{"compound": "N vacancy close to the GaN(1-100)/SiO2 interface", "system": "depth 1.8 Å in GaN from interface 2, 4 Ga nearest neighbours", "method": "DFT (r2SCAN)", "remark": "one site in one model; the defect moves or rebonds away from this site; a charge may be bound only by the small cell; the same calculation in HSE06 missed its lab check", "E(+3/+1) − EV, with EV of GaN [eV]": 0.53}